Computed values

Calculations on SrLaSi$_{4}$ (space group P2/c, no. 13) with rSCAN (remark: doubtful: it includes the strain energy of another functional's geometry) yield an alloy formation enthalpy from the I41/amd parent compounds SrSi$_{2}$ and LaSi$_{2}$ of -3.005 meV/atom.